First-principles data

Compound & Symmetry & Case & Method & Remark & Calculated bandgap [eV] \\
\hline
ordered CuInTe$_{0.5}$S$_{1.5}$ & C2, monoclinic & - & DFT (r2SCAN) & - & 0.35 \\
AlB2N2P & I-4m2 & (100) surface, 5.9 Å film & hybrid DFT (HSE06) & doubtful: the cells may differ in a second way, such as a distortion that only some of them made, so their differences needn't come from the stated change & 1.68 \\
TiNb$_{3}$Ga$_{2}$(010) surface & Cmmm, orthorhombic & 13.0-Å-thick slab & vdW-DF2 & - & 0.00 \\
LiScAuAl(110) surface & F$\bar{4}$3m, cubic & 4.5-Å-thick slab & N12-SX & - & 0.21 \\
MgSc$_{2}$Br$_{6}$ & C2/m, monoclinic & - & HSE06+D3(BJ) & - & 0.00 \\
SrFeB(100) surface & P4/nmm, tetragonal & 3.7-Å-thick slab & DFT (r2SCAN) & - & 0.00 \\
TiCoNiZn(110) surface & F$\bar{4}$3m, cubic & 10.2-Å-thick slab & DFT (LDA) & - & 0.00 \\
MgSc$_{4}$C$_{2}$S(11$\bar{2}$0) surface & P$\bar{6}$m2, hexagonal & 8.4-Å-thick slab & hybrid DFT (HSE06) & - & 0.00 \\
ordered MgBr$_{0.5}$I$_{1.5}$ & Pm, monoclinic & - & HSEsol & - & 4.43 \\
Y2InN & Cmcm & (001) surface, 12.0 Å film & hybrid DFT (HSE06) & - & 0.00 \\
LaCoBN(100) surface & P4/nmm, tetragonal & 12.9-Å-thick slab & hybrid DFT (HSE06) & - & 0.00 \\
ZrIn$_{2}$ & - & (001) surface slab, thickness of about 14 Å, with substitution of the outermost In by Al & hybrid DFT (HSE06) & - & 0.00 \\
Ba2TbSbO6 & Fm-3m & - & hybrid DFT (HSE06) & - & 4.38 \\
Ta$_{4}$VS$_{8}$ & Cm, monoclinic & - & PBEsol+DMFT & - & 0.00 \\
InAsO$_{4}$ & I4$_{1}$/amd, tetragonal & - & HSEsol & - & 3.69 \\
Hf2Nb2Zn & I4/mmm & - & DFT (LDA) & - & 0.00 \\
ScPdNiGa & F$\bar{4}$3m, cubic & - & DFT (r2SCAN) & - & 0.00 \\
Hf$_{3}$ZrIn$_{3}$(0001) surface & P6$_{3}$/m, hexagonal & 10.0-Å-thick slab & HISS & - & 0.00 \\
Eu$_{2}$CN$_{2}$Cl$_{2}$(100) surface & C2/m, monoclinic & 9.4-Å-thick slab & hybrid DFT (HSE06) & - & 1.87 \\
BaSr$_{4}$SnS$_{6}$ & C2/m, monoclinic & - & SOGGA & - & 1.63 \\
MgSc$_{2}$Au$_{4}$In & - & (11$\bar{2}$0) surface slab, ≈12-Å-thick layer, film plane {110} in the underlying cubic frame, outermost In exchanged for Al & HSEsol & - & 0.00 \\
ordered BaInAs$_{0.75}$P$_{0.25}$ & Pm, monoclinic & - & DFT-PBEsol & - & 0.00 \\
HfRh3In2 & Cmmm & - & DFT (r2SCAN) & - & 0.00 \\
HfS(110) surface & I4$_{1}$md, tetragonal & 17.9-Å-thick slab & HISS & - & 0.38 \\
ordered Ba$_{0.5}$Ca$_{0.5}$S(11$\bar{2}$0) surface & P6$_{3}$/mmc, hexagonal & 10.4-Å-thick slab & hybrid DFT (HSE06) & - & 2.93 \\
wolframite-type GaNbO$_{4}$(001) surface & - & 4.9-Å-thick slab & HISS+SOC & - & 5.10 \\
TiRuFeAl(110) surface & F$\bar{4}$3m, cubic & 6.3-Å-thick slab & DFT (r2SCAN) & doubtful & 0.00 \\
Sr$_{2}$ZnNBi(010) surface & P2$_{1}$/m, monoclinic & 4.2-Å-thick slab & hybrid DFT (HSE06) & - & 0.85 \\
Lu4SO7 & Cm & - & DFT (r2SCAN) & - & 3.29 \\
V$_{7}$W$_{6}$(10$\bar{1}$1) surface & R$\bar{3}$m, rhombohedral & 12.6-Å-thick slab & hybrid DFT (HSE06) & - & 0.00 \\
Hf$_{2}$Zr$_{2}$CN & C2, monoclinic & - & OFR2 & - & 0.00 \\
Zr2TiZn3 & P4/mmm & (101) surface, 9.2 Å film & HISS & - & 0.00 \\